First-principles data

At the DFT-r2SCAN level, a neutral carbon interstitial defect in tetragonal ZrMnPt2 (No. 123) (32-atom simulation cell) shows a near-Fermi-level density of states (DOS, window half-width ≈ 0.4 eV) of 0.573 states/eV per atom, a spin polarization around the Fermi energy of -42.21 %, a net magnetic moment of the simulation cell (spin only) of 25.44 μB and a largest atomic spin magnetic moment of 3.675 μB.
At the DFT-PBEsol level, tetragonal Li2BeSiSe4 (No. 82) shows a G_Hill of 19.72 GPa, a Young's modulus E in the Hill approximation of 51.38 GPa, an elastic constant C11 of 67.67 GPa and an elastic constant C12 of 25.06 GPa.
According to DFT-PBEsol, the (11-20) facet of rhombohedral Mn2AuN (No. 166) (7.2 Å thin film) has a computed band gap of 0.0 eV.
At the DFT-PBEsol level, the (010) facet of orthorhombic Sr5Ca (No. 59) (18.7 Å thin film) shows an electron work function of 2.6 eV.
According to DFT-PBEsol, the (010) facet of orthorhombic MgNi2As (No. 63) (14.4 Å thin film) has an E_surf of 1.3 J/m².
At the DFT (LDA) level, tetragonal Sc2SbTe (No. 123) (remark: doubtful: it includes the strain energy of another functional's geometry) shows a formation energy per atom of -1.2 eV atom⁻¹.
At the AM05 level, monoclinic Li4SO3H4 (No. 6) shows a harmonic average of the effective mass of holes over crystal directions of 1.216 m₀.
In the lab, CaH4SeO6 (C2/c) shows a formation enthalpy of -407.9 kcal/mol (298 K). According to TPSS, monoclinic CaH4SeO6 (No. 15) has a formation energy per atom of -1.3 eV atom⁻¹.
According to DFT-PBEsol, monoclinic Ba3TcO6 (No. 12) (remark: without LO-TO splitting) has an ω_max(Γ) of 721 cm⁻¹.
At the DFT-HSE06 level, a nitrogen-on-phosphorus substitution (site 3 of 4) in rhombohedral AlB3P4 (No. 160) (site fraction 1/16) shows a computed largest spacing between adjacent energy levels near the Fermi level of 0.987 eV and a computed HOMO-LUMO gap of 0.987 eV.
At the BEEF-vdW level, an antimony-on-sulfur substitution (site 5 of 5) in triclinic Sr2B2S5 (No. 1) (site fraction 1/20) shows a net magnetic moment of the simulation cell (spin only) of 1 μB and a largest atomic spin magnetic moment of 0.293 μB.
At the HISS level, a gallium-on-germanium substitution in tetragonal Ba2IrPtGe (No. 129) (25% Ga substitution) shows a near-Fermi-level density of states (DOS, window half-width ≈ 0.4 eV) of 0.289 states/eV per atom.